DFT results

compound & symmetry & case & functional & remark & result \\
\hline
trigonal Al$_{3}$NiPt & P3m1 & - & AM05 & - & density of states within about 0.2 eV of the Fermi level 0.209 states/eV per atom \\
TiTaO4 & P-4m2 & - & PBEsol & - & density of states within about 0.2 eV of the Fermi level 0.734 states/eV per atom; spin polarisation near the Fermi level 85.15 %; largest spin moment on one atom 0.688 μB \\
monoclinic ordered Hf$_{0.5}$Ti$_{0.5}$NbC$_{2}$ & C2/m & +2.4% biaxial strain in (001), no Poisson relaxation & PBE & - & density of states within about 0.2 eV of the Fermi level 0.337 states/eV per atom; energy relative to the unstrained cell 26.04 meV/atom; mean in-plane stress, positive in tension 14.31 GPa \\
rhombohedral GaCuOSe & R3m & under 1.5 GPa & revPBE & - & density of states within about 0.2 eV of the Fermi level 0.384 states/eV per atom; mean Fermi velocity 3.021 10⁵ m/s \\
rhombohedral dichromium triselenide & R$\bar{3}$ & - & r2SCAN & doubtful & density of states within about 0.2 eV of the Fermi level 0.026 states/eV per atom \\
tetragonal CdAl$_{2}$ & I4/mmm & - & r2SCAN & doubtful & density of states within about 0.2 eV of the Fermi level 0.351 states/eV per atom \\
monoclinic ordered W$_{0.25}$Mo$_{0.75}$ & P2/m & (001) biaxial strain, ε = +3% & PBE & - & density of states within about 0.2 eV of the Fermi level 0.587 states/eV per atom \\
Mo & Fm-3m & - & LDA & - & density of states within about 0.2 eV of the Fermi level 1.297 states/eV per atom; mean Fermi velocity 5.422 10⁵ m/s \\